Calculated properties

pristine TiN(100) compared to amorphous Si3N4 bearing NH2 (4.3 nm⁻²) and NH (4.3 nm⁻²), initial uptake of tricarbonyl(2,3-dimethylbutadiene)ruthenium after the inhibitor bis(dimethylamino)dimethylsilane (100 Pa; a full layer wherever it stays), precursor at 10 Pa by transition-state theory on r2SCAN+rVV10 (no better than guessing on published processes) (remark: this method missed its lab check on sticking probabilities; first steps on ideal surfaces, not a film's selectivity; one patch of a glass that a learned potential made; the slab has a lower form; this approach missed its lab check on selectivity; uptake on TiN(100) is rough) → log10 of the uptake rate on TiN(100) over that on Si3N4 at 150 °C -3.5, log10 of the uptake rate on TiN(100) over that on Si3N4 at 250 °C -3.4, log10 of the uptake rate on TiN(100) over that on Si3N4 at 350 °C 12.9